Calculated properties

Task: estimate the an optimally tuned hybrid (PBE-based, with a spin-orbit correction) result for F6PRb [P6_3/mmc].
Answer: calculated direct–fundamental bandgap difference (optimally tuned hybrid functional) 0.00 eV

Q: What does an optimally tuned hybrid (PBE-based, with a spin-orbit correction) give for NbO4Tl [P2/c]?
A: The calculated direct–fundamental bandgap difference (optimally tuned hybrid functional) is 0.13 eV.

Q: What does an optimally tuned hybrid (PBE-based, with a spin-orbit correction) give for LiPSr [P6_3/mmc]?
A: The calculated direct–fundamental bandgap difference (optimally tuned hybrid functional) is 0.03 eV.

Q: What does an optimally tuned hybrid (PBE-based, with a spin-orbit correction) give for zavaritskite (BiFO)?
A: The calculated direct–fundamental bandgap difference (optimally tuned hybrid functional) is 0.00 eV.

Q: What does an optimally tuned hybrid (PBE-based, with a spin-orbit correction) give for Cs3Au2N3 [C2/m]?
A: The calculated direct–fundamental bandgap difference (optimally tuned hybrid functional) is 0.36 eV.

Q: What does an optimally tuned hybrid (PBE-based, with a spin-orbit correction) give for Au3Cs3Sb2 [R-3m]?
A: The calculated direct–fundamental bandgap difference (optimally tuned hybrid functional) is 0.21 eV.

Q: What does an optimally tuned hybrid (PBE-based, with a spin-orbit correction) give for BaFLiS [P4/nmm]?
A: The calculated direct–fundamental bandgap difference (optimally tuned hybrid functional) is 0.00 eV.

Q: What does an optimally tuned hybrid (PBE-based) give for perovskite F3KMg [Pm-3m]?
A: The calculated direct–fundamental bandgap difference (optimally tuned hybrid functional) is 0.29 eV, the tuned fraction of short-range exact exchange is 46.5 % and the quadratic spread of the Wannier function used to tune the functional is 0.67 Å².

Q: What does an optimally tuned hybrid (PBE-based, with a spin-orbit correction) give for F6Na2Zr [P-31m]?
A: The calculated direct–fundamental bandgap difference (optimally tuned hybrid functional) is 0.03 eV.

Q: What does an optimally tuned hybrid (PBE-based) give for CaCO3·6H2O [C2/c]?
A: The calculated direct–fundamental bandgap difference (optimally tuned hybrid functional) is 0.00 eV, the tuned fraction of short-range exact exchange is 41.7 % and the quadratic spread of the Wannier function used to tune the functional is 3.16 Å².

Q: What does an optimally tuned hybrid (PBE-based, with a spin-orbit correction) give for Pd3Rb2S4 [Fmmm]?
A: The calculated direct–fundamental bandgap difference (optimally tuned hybrid functional) is 0.13 eV.

Q: What does an optimally tuned hybrid (PBE-based, with a spin-orbit correction) give for BaCuScSe3 [P2_1/m]?
A: The calculated direct–fundamental bandgap difference (optimally tuned hybrid functional) is 0.01 eV.

Q: What does an optimally tuned hybrid (PBE-based, with a spin-orbit correction) give for Ca4S3Se [Pm-3m]?
A: The calculated direct–fundamental bandgap difference (optimally tuned hybrid functional) is 0.00 eV.

Task: estimate the an optimally tuned hybrid (PBE-based) result for LiPF6 [R-3].
Answer: calculated direct–fundamental bandgap difference (optimally tuned hybrid functional) 0.00 eV, tuned fraction of short-range exact exchange 49.0 % and quadratic spread of the Wannier function used to tune the functional 2.24 Å²

Task: estimate the an optimally tuned hybrid (PBE-based, with a spin-orbit correction) result for Cl6Cs2Th [Fm-3m].
Answer: calculated direct–fundamental bandgap difference (optimally tuned hybrid functional) 0.00 eV

Q: What does an optimally tuned hybrid (PBE-based, with a spin-orbit correction) give for As2F2HfO6 [P-3]?
A: The calculated direct–fundamental bandgap difference (optimally tuned hybrid functional) is 0.04 eV.

Q: What does an optimally tuned hybrid (PBE-based, with a spin-orbit correction) give for IKO3 [R3c]?
A: The calculated direct–fundamental bandgap difference (optimally tuned hybrid functional) is 0.00 eV.

Task: estimate the an optimally tuned hybrid (PBE-based, with a spin-orbit correction) result for tetragonal BiOBr [P4/nmm].
Answer: calculated direct–fundamental bandgap difference (optimally tuned hybrid functional) 0.24 eV

Q: What does an optimally tuned hybrid (PBE-based) give for BNaO4Si [I-4]?
A: The calculated direct–fundamental bandgap difference (optimally tuned hybrid functional) is 0.05 eV, the tuned fraction of short-range exact exchange is 37.3 % and the quadratic spread of the Wannier function used to tune the functional is 1.44 Å².

Q: What does an optimally tuned hybrid (PBE-based, with a spin-orbit correction) give for O4RhTa [I4_1md]?
A: The calculated direct–fundamental bandgap difference (optimally tuned hybrid functional) is 0.03 eV.

Task: estimate the an optimally tuned hybrid (PBE-based) result for F2N3NaP2 [Cm].
Answer: calculated direct–fundamental bandgap difference (optimally tuned hybrid functional) 0.43 eV, tuned fraction of short-range exact exchange 31.2 % and quadratic spread of the Wannier function used to tune the functional 2.05 Å²

Task: estimate the an optimally tuned hybrid (PBE-based, with a spin-orbit correction) result for cubic perovskite O3RbTa.
Answer: calculated direct–fundamental bandgap difference (optimally tuned hybrid functional) 0.39 eV

Task: estimate the an optimally tuned hybrid (PBE-based, with a spin-orbit correction) result for LuO4ScSr [Cmc2_1].
Answer: calculated direct–fundamental bandgap difference (optimally tuned hybrid functional) 0.11 eV

Q: What does an optimally tuned hybrid (PBE-based, with a spin-orbit correction) give for AuLi3Na2S3 [C2/m]?
A: The calculated direct–fundamental bandgap difference (optimally tuned hybrid functional) is 0.30 eV.

Task: estimate the an optimally tuned hybrid (PBE-based) result for AlN9 [R-3].
Answer: calculated direct–fundamental bandgap difference (optimally tuned hybrid functional) 0.50 eV, tuned fraction of short-range exact exchange 42.4 % and quadratic spread of the Wannier function used to tune the functional 2.31 Å²